DFT results

HfO2 (amorphous) contacted on both sides by Ti3AlC(001), O atom (bonded to 1 Al at 1.96 Å, 2 Hf at 2.12 to 2.16 Å and 1 Ti at 2.54 Å; 1.8 Å into the amorphous HfO2 from the electrode's outer plane) in a stack; PBEsol ΔSCF on r2SCAN geometries (remark: atoms' shifts narrowly missed their lab check; one small model of the interface; the stack's own moments are left out; the shift's zero is unsure by a few tenths of an eV); core-level O 1s binding-energy shift (relative to the mean line 3 to 5.5 Å from the metal in the amorphous HfO2) -0.26 eV; initial-state part of the O 1s shift (relative to the mean line 3 to 5.5 Å from the metal in the amorphous HfO2) 0.16 eV; final-state (screening) part of the O 1s shift (relative to the mean line 3 to 5.5 Å from the metal in the amorphous HfO2) -0.42 eV
amorphous HfO2 with 6.7 OH per nm², O atom (bonded to C and Si, and to Hf of the surface) of intact adsorbed SiMe3(OEt), coverage 0.84 per nm²; HSE06 ΔSCF on r2SCAN+rVV10 geometries (remark: not checked against measurements; one small patch, and a learned potential made the glass); core-level O 1s binding-energy shift (relative to O bonded to C and Si in gaseous SiMe3(OEt)) -0.21 eV